DFT results

compound  symmetry  method  shear modulus [GPa]  Young's modulus [GPa]  Poisson ratio  density [g/cm³]  hydrostatic bulk modulus [GPa]  universal anisotropy index
LaMn$_{10}$Si$_2$  C2, #5  r²SCAN  57.6  134  0.16  6.28  65.6  0.23
Pd$_2$PtSb  P4/mmm, #123  r²SCAN  34.3  96.7  0.41  13.4  176  0.13